First-principles data

Task: estimate the DFT-r2SCAN result for ScAgSn in Ima2.
Answer: net moment 0.00 μB/atom